Calculated properties

Compound; Case; Method; Remark; Result
freestanding (011)-oriented HfO2 thin film 8 cation layers thick, cut from the ferroelectric orthorhombic Pca2_1 phase; polar axis c, with 1 × (O²⁻ added on the positive face and O²⁻ taken off on the negative face) per 37 Å² cell; r2SCAN+rVV10; "not checked against measurements; it may have no barrier to the lower form; only metastable; the k-mesh can miss a band edge"; "electron affinity χ of the positively poled surface, referenced to the bulk conduction band minimum 2.35 eV; Eea relative to the bulk conduction-band edge (negatively polarised face) 0.67 eV"
a free-standing (001) film of 6 cation layers cut from monoclinic (P21/c) ZrO2; with 1 × (3 O replaced by 2 N) on each face per 27 Å² cell; one-shot HSE06 on r2SCAN+rVV10 orbitals and geometries; "not checked against measurements; the k-mesh can miss a band edge"; χ (bulk CBM, two-surface average) 3.32 eV
freestanding (011)-oriented antipolar Pbca Hf0.5Zr0.5O2 thin film with a thickness of 8 cation layers; indexed with a = 10.0 Å, b = 5.2 Å, c = 5.1 Å, alternating Hf/Zr layers, no adsorbates; one-shot HSE06 on r2SCAN+rVV10 orbitals and geometries; "not checked against measurements; the k-mesh can miss a band edge"; "depth of the bulk conduction band minimum below the higher of the two surface vacuum levels 2.01 eV; electron affinity E_vac − EC (bulk EC, lower of the two faces' vacuum levels) 1.95 eV"